compound & space group & method & reflectivity for light of wavelength 450 nm [%] & reflectivity for light of wavelength 550 nm [%] & reflectivity for light of wavelength 633 nm [%] & reflectivity for light of wavelength 650 nm [%] \\
\hline
Y5Ni2Sb & I4/mcm & r²SCAN & 43 & 49 & 53 & 53 \\
Nb2P & Pnma & r²SCAN & 53 & 56 & 55 & 56 \\
AgCu3Se3 & R-3 & r²SCAN & 21 & 16 & 29 & 34 \\
RbTlSb & C2/m & r²SCAN+rVV10 & 44 & 40 & 40 & 39 \\